{"formula": "CaBi2Ta2O9 (calcium bismuth tantalate)", "sg": "Cmc2_1, No. 36", "case": "n-type carriers", "xc": "r2SCAN + SOC", "Seebeck coefficient S at T = 600 K and doping concentration 1e+18 cm⁻³ [uV/K]": -626, "Seebeck coefficient S at T = 600 K and doping concentration 1e+19 cm⁻³ [uV/K]": -428, "Seebeck coefficient S at T = 600 K and doping concentration 1e+20 cm⁻³ [uV/K]": -237, "Seebeck coefficient S at T = 600 K and doping concentration 1e+21 cm⁻³ [uV/K]": -99}
{"formula": "BiBa3NaO6", "sg": "R-3c, No. 167", "case": "n-type carriers", "xc": "HSE06 + SOC", "Seebeck coefficient S at T = 600 K and doping concentration 1e+18 cm⁻³ [uV/K]": -508, "Seebeck coefficient S at T = 600 K and doping concentration 1e+19 cm⁻³ [uV/K]": -313, "Seebeck coefficient S at T = 600 K and doping concentration 1e+20 cm⁻³ [uV/K]": -137, "Seebeck coefficient S at T = 600 K and doping concentration 1e+21 cm⁻³ [uV/K]": -31}